We ran HSE06 on Mo2PtNi in Pmmm and found that its calculated band gap is 0.00 eV.
When Ba2HgAuAs2 in P-6m2 is calculated with SevenNet-0 (machine-learned potential), the elastic constant C44 is 10.51 GPa, the Poisson's ratio (Hill average) is 0.369, the longitudinal speed of sound in a polycrystal is 2.763 km/s, the transverse speed of sound in a polycrystal is 1.257 km/s and the elastic Debye temperature is 135.9 K.
When Li6As2O6SeS in #146 is calculated with HISS+SOC, the calculated band gap is 3.94 eV.
We ran SevenNet-l3i5 (machine-learned potential) on MgZn2Sc2O6 in #160 and found that its formation energy is -2.55 eV per atom.
We ran r2SCAN+rVV10 on CoCu5 in #12 and found that its density of states within about 0.4 eV of the Fermi level is 0.386 states/eV per atom, its spin polarisation near the Fermi level is -28.01 % and its largest spin moment on one atom is 1.881 μB.
We ran HSE06 on Cr6O in #162 (remark: without LO-TO splitting) and found that its highest zone-center phonon frequency is 597 cm⁻¹.
We ran r2SCAN on LaLuCo2Si2 in Imma (-1.2% uniaxial strain along [100]) and found that its lowest optical phonon at the zone centre (negative if imaginary) is 91.37 cm⁻¹.
When NaLuRuH6 in #216 is calculated with DD-RSH-CAM+SOC, the calculated smallest direct gap is 5.109 eV.
We ran CAM-B3LYP on ordered Cd0.2Hg0.4Zn0.4Se in #119 (+2% biaxial strain parallel to (001)) and found that its calculated smallest direct gap is 3.181 eV, its energy relative to the unstrained cell is 4.111 meV/atom and its mean in-plane stress, positive in tension is 1.206 GPa.
When Pd7Fe in #225 is calculated with MACE-MPA-0 (machine-learned potential), the lowest optical phonon at the zone centre (negative if imaginary) is 62.01 cm⁻¹.
When MoNi in #51 (lattice fixed to that of MoIr) is calculated with LDA, the density of states within about 0.2 eV of the Fermi level is 1.064 states/eV per atom and the mean Fermi velocity is 2.788 10⁵ m/s.
We ran r2SCAN on Rb2NaAgTiSe4 in #21 (remark: doubtful: the cell and its end members may not have kept one structure) and found that its energy of mixing from Rb2Ag2TiSe4 and Rb2Na2TiSe4 in the C222 structure is -6.922 meV/atom.
When Ta4Al in #87 is calculated with SevenNet-0 (machine-learned potential) (remark: doubtful: it relaxed to a cell whose proportions differ from the given one's by over 8%), the volume is 17.8 Å³ per atom.
When Co3PtMn4 in #229 is calculated with HISS, the net magnetic moment is 2.76 μB per atom.
We ran r2SCAN on ordered Hf0.5Zr1.5Ag in #99 and found that its density of states within about 0.2 eV of the Fermi level is 0.499 states/eV per atom.
When TaNb2Au6In3 in #65 is calculated with HISS, the calculated band gap is 0.00 eV.
When B3N2P in #44 (+1.2% biaxial strain parallel to (100)) is calculated with HSE06, the calculated smallest direct gap is 1.375 eV.
We ran SOGGA on CsRbPdH4 in #118 and found that its mean electronic relative permittivity is 2.921, its long-wavelength refractive index (mean over directions) is 1.709 and its birefringence (extraordinary less ordinary index) is 0.021.
We ran PBEsol on YPt5Te in #123 and found that its formation energy is -0.59 eV per atom.
When Ta4W2Ru3 in #164 is calculated with PBEsol (remark: without LO-TO splitting), the highest zone-center phonon frequency is 194 cm⁻¹.
We ran PBEsol on K3ClBr2 in #164 (external pressure of 0.5 GPa) and found that its volume is 32.6 Å³ per atom.
We ran SCAN+rVV10 on LaAgCdP2 in #156 and found that its hole mass (harmonic mean over directions) is 0.268 m_e.
When LaNiO4 in P-1 (-1% uniaxial strain along [001]) is calculated with PET-OMat-S (machine-learned potential), the energy relative to the unstrained cell is 0.373 meV/atom and the uniaxial stress, positive in tension is -0.816 GPa.
We ran MS1 on Mg2AlNO2 in #36 and found that its formation energy is -2.30 eV per atom.
We ran PET-MAD-S 1.6 (machine-learned potential) on AgAuZnGeTe4 in #82 (lattice fixed to that of AgAuCdGeTe4) (remark: without LO-TO splitting) and found that its highest zone-center phonon frequency is 188 cm⁻¹.
We ran r2SCAN on InGaAlP3 in Cmc21 and found that its lowest optical phonon at the zone centre (negative if imaginary) is 56.14 cm⁻¹, its mean lattice thermal conductivity at 300 K is 32.24 W/(m K) and its mean lattice thermal conductivity at 300 K with a single isotope of each element is 32.51 W/(m K).
When BaSrPdAg in #38 (-1% biaxial strain parallel to (001)) is calculated with vdW-DF-cx, the calculated band gap is 0.00 eV.
When Li2BiSbO4 in #10 is calculated with TASK, the hole mass (harmonic mean over directions) is 1.219 m_e.
When BaIr in #166 is calculated with PET-OMat-S (machine-learned potential) (remark: without LO-TO splitting), the highest zone-center phonon frequency is 119 cm⁻¹.
When Sc3NiCu2 in #65 is calculated with CHGNet 0.3.0 (machine-learned potential), the volume is 16.9 Å³ per atom.
When ordered Ta1.5Nb2.5Pt in #38 is calculated with r2SCAN+SOC, the calculated band gap is 0.00 eV.
We ran SCAN on Rh2ZnIn in #123 (ε_biax = +2% in the (110) plane, all other strains zero) and found that its calculated band gap is 0.00 eV.